First-principles data

monocation [Ru(C₇H₃NO₄)(H₂O)₃]⁺ in water solution, distorted octahedral, doublet, ligand bound by 2 carboxyl O and 1 ring N; ligand, in any protonation state: dipicolinate | B3LYP-D4/C-PCM with no outer waters | internuclear distance between the most positively charged H and the O bonded to it 0.974 Å | ZPVE 454.9 kJ/mol | coordination number of Ru 6
V_O near the a-HfO₂/a-In₃GaZn₂O₈ interface, 6.3 Å into the amorphous In3GaZn2O8 from interface 2, total charge 0, reaction: the O vacancy + H2 → 2 H on its cations | HISS + transition-state theory with a kT/h prefactor (remark: one path at one site in one model; may include a change elsewhere in the stack; not checked against measurements) | log10 of the ZPE-corrected forward rate constant in s⁻¹ at 125 °C 4.2 | log10 of the ZPE-corrected forward rate constant in s⁻¹ at 400 °C 8.0 | decadic logarithm of the ZPVE-corrected rate constant of the reverse reaction in s⁻¹ at 125 °C -2.7 | decadic logarithm of the ZPVE-corrected rate constant of the reverse reaction in s⁻¹ at 400 °C 3.9
Br ligand detachment on Al-terminated Al₃Ta(110) (Al(N(CH₃)₂)Br → Al(N(CH₃)₂) + Br, all species adsorbed) | rev-vdW-DF2 (remark: this method puts whole depositions too far uphill) | ΔEr (each adsorbed species calculated separately) 0.70 eV
zinc-blende GaAs (F-43m), interstitial P, charge +1 | DFT-PBEsol (remark: from a small supercell, whose images affect the defect strongly) | d(P–As) for the 3rd nearest As atom 3.22 Å | k_stretch(P–As) for the 3rd nearest As 0.5 eV/Å² | interatomic distance r(P–Ga) to the 4th closest Ga atom 3.25 Å | k_stretch(P–Ga) for the 4th nearest Ga 0.1 eV/Å²
bare TiN(100), reaction [C2H3O2]* + Hf(NMe2)4 → NMe2* + [C2H3O2]Hf(NMe2)3* (Hf(NMe2)4 = tetrakis(dimethylamido)hafnium) at a full inhibitor layer of acetic acid (bound by AcOH → C2H3O2* + ½ H2; 5.6 per nm²), less one molecule per cell,, 1.78 nm² cell | r²SCAN+rVV10 | length of the reacting Hf–O bond in the transition-state structure 2.26 Å | length of the reacting N–Ti bond in the transition-state structure 2.07 Å | length of the reacting Hf–N bond in the transition-state structure 3.05 Å
Ti(C₂H₄)F₃ adsorbate on γ-phase TiAl(110) with Al termination | rev-vdW-DF2 (remark: this method missed its lab check) | ΔEf [Ti(s), CH₄(g), HF(g), H₂(g) reference] -4.53 eV
amorphous SiO₂ surface with F at an areal density of 4.1 atoms/nm², O atom (in C4H12HfO4; bonded to C and Hf, and to Si of the surface) of reacted Hf(OMe)4 (split into C3H9HfO3 (on O) and CH3O (on Si)), 0.69 nm⁻² coverage | r²SCAN on r²SCAN+rVV10 geometries (remark: one small patch, and a learned potential made the glass; the surface is metastable, as it has a lower form; other products may be lower) | ground-state QTAIM charge of O -1.40 e | QTAIM charge of O in the presence of the core hole, including the hole's charge -0.80 e | Bader electron gain ΔN of the adsorbate in response to core ionization (overestimates the transferred charge) 0.17
gas-phase electron-impact dissociative ionization e + W(CO)(NH₃) → W(NH₃)⁺ + CO + 2e | B2GP-PLYP-D3(BJ)//ωB97X-D3(BJ) (remark: not checked against measurements) | thermodynamic energy threshold E_thr at 0 K 7.64 eV
gaseous ZnHPh, name: hydrido(phenyl)zinc | r²SCAN-D4//ωB97X-D3(BJ) (remark: not checked against measurements; the ion is at best metastable) | adiabatic electron affinity EA_ad -0.09 eV | vertical detachment energy (VDE) of the anion 0.73 eV
In-Ga-Zn oxide (amorphous, 5:1:3 metal atomic ratio), In atom (neighbours O at 1.99, 2.09, 2.15, 2.17 and 2.23 Å; nearest metal Zn at 2.93 Å; 2.33 Å from the defect) at an O vacancy (charge +2; the missing O was bonded to 3 In and 1 Zn; nearest metals In at 2.3 Å, In at 2.3 Å, Zn at 2.6 Å, In at 2.6 Å and In at 3.7 Å) | r²SCAN ΔSCF (remark: not checked against measurements; a learned potential made the glass; without the cell's charged background, about 0.2 eV higher per unit of positive charge) | In 3d XPS binding energy shift vs. the mean over In atoms in the defect-free film 0.10 eV
clean molybdenum (110) surface, reaction [C2H5O]* + Hf(NMe2)4 → NMe2* + [C2H5O]Hf(NMe2)3 (Hf(NMe2)4 = tetrakis(dimethylamido)hafnium) at a full inhibitor layer of ethanol (bound by EtOH → C2H5O* + ½ H2; 5.9 per nm²), less one molecule per cell,, 1.54 nm² surface unit cell | optB88-vdW//r²SCAN+rVV10 (remark: not checked against measurements; the reference layer relaxed to a lower form; the top may be a constrained point on the way into the layer) | saddle-point energy relative to the isolated reactants 1.87 eV
Cl substituting for Cu at the (211) twin boundary in θ-CuAl2, 2.71 solute atoms per nm² | r²SCAN + Landauer transport (remark: this method missed its lab check on pure metals' clean boundaries; may include another fault beside the boundary; the solute changed the boundary's structure; may not be converged) | ΔγGB (specific resistance change from the clean GB) 0.161 fΩ m² | specific resistance 1.07 fΩ m² | mean electron reflection probability 50.6 % | specific Landauer conductance (per unit area) 0.4705 ×10¹⁵ S/m²
argutite (germanium dioxide), point defect Al_Ge, charge 0, spin 1/2, about Cs symmetry, nucleus: O with 3 Ge at 1.86 to 1.92 Å, 2.65 Å from the atom with the most spin, mean of 2 alike | r²SCAN on HSE06 geometries | ¹⁷O quadrupole coupling constant 7.26 MHz | ∫(ρ↑ − ρ↓) dV over the atom's Voronoi cell 0.027 electrons
wurtzite AlN (P63mc), interstitial N next to interstitial N, charge -2 | DFT (r2SCAN) | Q_N (Bader, single atom at r = 4.0 Å from the defect centre) -2.39 e | Q_N (Bader, single atom at r = 4.1 Å from the defect centre) -2.39 e
gas-phase reaction W(NtBu)2Et2 → W(NtBu)2Et + Et | a collision-limit estimate on ωB97M(2)//PBE0-D3(BJ) (remark: not checked against measurements) | upper-bound log10 k(p→∞) at 200 °C, with k in s⁻¹ -14.9 | upper-bound log10 k(p→∞) at 300 °C, with k in s⁻¹ -8.7 | upper-bound log10 k(p→∞) at 400 °C, with k in s⁻¹ -4.4
GaN with 8.33% cation-site Gd doping in the layered-hexagonal (h-BN-type) phase, layers held planar, epitaxially strained to the (0001) plane of the wurtzite phase at -1% biaxial strain, single Ga₄₄Gd₄N₄₈ SQS | r²SCAN+rVV10 (remark: the same calculation in HSE06 missed its lab check; 4f levels left out) | calculated band gap (counting any defect levels) 2.3 eV
Ga-doped wurtzite Al₀.₇₅Sc₀.₂₅N with Ga on 8.33% of cation sites, (0001) epitaxial film, 0% biaxial strain, alloy modeled by one Al₃₂Sc₁₂Ga₄N₄₈ SQS | DFT (LDA) (remark: not checked against measurements) | longitudinal wave velocity along the c axis at constant electric displacement 8.85 km/s
SiH₂CH₃* → CH₃* + SiH₂* on Si-terminated TaSi₂(101̄2) | r²SCAN+rVV10//rev-vdW-DF2 (remark: not checked against measurements) | ΔEr (each adsorbed species calculated separately) -0.08 eV
cubic rhodium (Fm3̄m), Mn_Rh at the unstable stacking fault along the 1/6[112̄] slip path on (111) | DFT (r2SCAN) (remark: not checked against measurements) | E_seg at the site nearest the fault plane, negative for binding -0.064 eV | change in fault energy per 1% of sites, estimated for a dilute random solid solution -5.2 mJ/m²
beta-Si₃N₄ (0001) with 6.0 OH and 6.0 NH groups per nm², reaction O-H* + Ru(cymene)(chd) → O-Ru(chd)(cymene·H)* (Ru(cymene)(chd) = (1,3-cyclohexadiene)(p-cymene)ruthenium), cell footprint 1.50 nm², gas pressure set to 10 Pa | transition-state theory on ωB97M-V//r²SCAN+rVV10 (remark: r2SCAN+rVV10 missed its lab check on sticking probabilities; a lower path may exist; the product can fall back, so it assumes a further step that takes 1 s; the saddle may be that of another motion; the slab has a lower form; with estimated vibrations) | log10(r_net / s⁻¹) per site at 150 °C, competing reactions neglected -16.5 | log10(r_net / s⁻¹) per site at 250 °C, competing reactions neglected -16.5 | log10(r_net / s⁻¹) per site at 350 °C, competing reactions neglected -16.5 | log10(r_net / s⁻¹) per site at 450 °C, competing reactions neglected -16.5
diamond cubic Si (Fd-3m), Bi on Si's site, net spin 0 μB at charge +1 and 1 μB at charge 0 | DD-r²SCAN (remark: depends on the cell's size; such barriers missed their lab check, and real ones can be far lower) | nonradiative electron capture barrier in the Marcus approximation, charge state +1 before capture 0.09 eV
reaction Ru(acac)* + O* → Ru* + CH3C(O)2CHC(CH3)O* on Ru(10-11), acac: acetylacetonate | harmonic transition-state theory on rev-vdW-DF2 (remark: this method missed its lab check on barriers; the saddle is only one stage's, and another may be higher; the barrier may be too low, as DFT didn't follow the whole path; DFT didn't follow the whole path; the saddle is mainly another motion than the bond's breaking) | log10 of the site-normalized backward rate constant in s⁻¹ at unit coverages, 300 °C 2.6
a Ga dangling bond (backed by three N) near the interface of Si3N4 on GaN(1-100), 0.7 Å into the GaN from interface 1, total charge 0, reaction: Ga• + H2 → Ga-H + H | HISS (remark: one path at one site in one model; a doubtful saddle; no saddle lies above both ends; not checked against measurements) | TS energy referenced to the separated reactants, neutral dangling bond and gas-phase H₂ 1.58 eV
Ta3Ni2Si (Fd-3m), r2SCAN structure | r²SCAN + Boltzmann transport with a constant mean free path (remark: not checked against measurements) | orbital MR (B ⊥ I, Bλ = 100 T nm, three-axis average) 6.7 % | orbital MR (B ⊥ I, Bλ = 1000 T nm, three-axis average) 110 % | orbital Δρ/ρ (B ∥ I, three-axis average, Bℓ = 100 T nm) 3.4 % | orbital Δρ/ρ (B ∥ I, three-axis average, Bℓ = 1000 T nm) 35 %